Calculated properties

At the SevenNet-l3i5 (machine-learned potential) level, Mg₃HgS₂Te₂ (P3m1, No. 156) shows a G_Hill of 14.59 GPa, a Young's modulus (Voigt–Reuss–Hill average) of 39.00 GPa, an elastic stiffness constant C11 of 60.40 GPa, an elastic stiffness constant C12 of 33.38 GPa, an elastic stiffness constant C13 of 26.21 GPa and an elastic stiffness constant C33 of 65.91 GPa. At the mBEEF level, YCa₂S₃ (P-3m1, No. 164) (uniaxial strain ε = +3% along [0001]) shows a mean atomic volume of 23.0 Å³ per atom. At the DD-RSH-CAM level, Li₄NBr (R-3m, No. 166) shows a calculated bandgap energy of 3.62 eV. According to DFT-LDA, Cd₃MgO₄ (Pmmm, No. 47) has a D(E) averaged from about 0.2 eV below to about 0.2 eV above E_F of 0.091 states/eV per atom. According to revTPSS, Ag2ZnGa (Cmmm) has a D(E) averaged from about 0.2 eV below to about 0.2 eV above E_F of 0.271 states/eV per atom and an avg. Fermi velocity v_F of 10.25 10⁵ m/s. According to r2SCAN meta-GGA, SnGeSi (Imm2) (remark: without LO-TO splitting) has a highest-frequency Γ mode without LO–TO splitting of 420 cm^-1. At the r2SCAN meta-GGA level, MgSbSe₂Br (C2/m, No. 12) shows a lowest Γ-point phonon frequency excluding acoustic modes (imaginary reported as negative) of 43.93 cm^-1, an average κ_L at room temperature of 1.500 W/m-K and a lattice thermal conductivity (κ_xx + κ_yy + κ_zz)/3 at room temperature with one isotope per element of 1.514 W/m-K. According to PBE0-1/3, Hg₂CdTeSSe (P2₁, No. 4) (remark: doubtful: it includes the strain energy of another functional's geometry) has an alloy formation enthalpy from the Cmc21 parent compounds CdHg₂S₂Se and CdHg₂Te₂Se of 7.833 meV per atom. According to GGA-PBEsol, Pd₃Ta (Pmmn, No. 59) (cell parameters taken from TaNi₃) (remark: without LO-TO splitting) has a highest-frequency Γ mode without LO–TO splitting of 357 cm^-1. According to r2SCAN meta-GGA, AlCu₂BSe₄ (I-4, No. 82) (uniaxial strain ε = -3% along [001]) has a mean atomic volume of 19.1 Å³ per atom. According to r2SCAN+SOC, TiTe₂ (Pbcn, No. 60) has a D(E) averaged from about 0.4 eV below to about 0.4 eV above E_F of 0.585 states/eV per atom. At the HSE06 hybrid DFT level, HfZrSbN (P-6m2) (remark: doubtful: it includes the strain energy of another functional's geometry) shows an E_form of -1.13 eV per atom. According to r2SCAN meta-GGA, MoMgO₄ (Cmcm, No. 63) (remark: doubtful: it includes the strain energy of another functional's geometry) has an E_form of -2.53 eV per atom. Experiment gives MoMgO4 (C2/m) a formation enthalpy of -329.9 kcal/mol (298 K). According to HSE06 hybrid DFT, In2Ga4PAs5 (Pmm2) (-3.6% uniaxial strain along [001], other dimensions held) has a lowest Γ-point phonon frequency excluding acoustic modes (imaginary reported as negative) of 52.54 cm^-1. According to GGA-PBEsol, Pd₃Hf₅ (P4/mmm, No. 123) (cell parameters taken from Hf₅Ni₃) has a D(E) averaged from about 0.2 eV below to about 0.2 eV above E_F of 0.714 states/eV per atom. According to HSE06 hybrid DFT, Pd₂ZrCa (P4/mmm, No. 123) (remark: doubtful: it includes the strain energy of another functional's geometry) has an E_form of -0.79 eV per atom.